When one impact of a neutral 75 eV Ar atom on dimerized Si(100) (2×1) with a single Cl chemisorbed on every dimer atom (incident along the surface normal, impact point 0.1 Å from the centre of the widest gap among the topmost atoms, path 1.90 Å from Si at 1.2 Å below the top and 0.15 Å from Si at 2.5 Å below the top, substrate at 0 K, snapshot at maximum force on the projectile) is calculated with RPBE on r2SCAN geometries (remark: not checked against measurements; one trajectory, not a mean), the potential energy (relative to the slab at rest and the projectile far away) is 35.39 eV.